Sr₂Cu₃P₄ (Ibam, No. 72) by DFT (r2SCAN) → mean Bader charge (Sr) 1.43 e, mean Bader charge (Cu) 0.18 e, mean Bader charge (P) -0.85 e
LiCa₂PaS₅ (Cmc2₁, No. 36) by r2SCAN+rVV10 → mean Bader charge (Li) 0.88 e, mean Bader charge (Ca) 1.53 e, mean Bader charge (Pa) 2.35 e, mean Bader charge (S) -1.26 e
Sc₉In₂Ga (P4/mmm, No. 123) by DFT (r2SCAN) → mean Bader charge (Sc) 0.84 e, mean Bader charge (In) -2.42 e, mean Bader charge (Ga) -2.39 e
CsK₂AlAs₂ (Ibam, No. 72) by r2SCAN+rVV10 → mean Bader charge (Cs) 0.66 e, mean Bader charge (K) 0.75 e, mean Bader charge (Al) 1.89 e, mean Bader charge (As) -2.02 e
C₄H₈F₄O₂Te (C2/c, No. 15) by r2SCAN+rVV10 → mean Bader charge (C) 0.46 e, mean Bader charge (H) 0.06 e, mean Bader charge (O) -1.11 e, mean Bader charge (Te) 2.75 e, mean Bader charge (F) -0.72 e
NiGa(BO₃)₂ (P1̄, No. 2) by r2SCAN+U → mean Bader charge (Ni) 1.55 e, mean Bader charge (Ga) 2.07 e, mean Bader charge (B) 2.42 e, mean Bader charge (O) -1.41 e
ScRuRhSi₂ (I4̄m2, No. 119) by DFT (r2SCAN) → mean Bader charge (Sc) 1.68 e, mean Bader charge (Ru) -1.22 e, mean Bader charge (Rh) -1.27 e, mean Bader charge (Si) 0.40 e
SrTaO3 (Imma) by DFT (r2SCAN) → mean Bader charge (Sr) 1.62 e, mean Bader charge (Ta) 2.59 e, mean Bader charge (O) -1.40 e
Mg₂RuH₄ (Cmcm, No. 63) by DFT (r2SCAN) → mean Bader charge (Mg) 1.64 e, mean Bader charge (Ru) -1.06 e, mean Bader charge (H) -0.56 e
Cs₃PO₄ (cesium phosphate) (Pnma, No. 62) by DFT (r2SCAN) → mean Bader charge (Cs) 0.86 e, mean Bader charge (P) 3.82 e, mean Bader charge (O) -1.60 e
Y₃Ir₂In₄ (P6̄, No. 174) by DFT (r2SCAN) → mean Bader charge (Y) 1.65 e, mean Bader charge (Ir) -1.91 e, mean Bader charge (In) -0.29 e
K₄CaNp₃O₁₂ (Im3̄m, No. 229) by r2SCAN+U → mean Bader charge (K) 0.86 e, mean Bader charge (Ca) 1.63 e, mean Bader charge (Np) 2.83 e, mean Bader charge (O) -1.13 e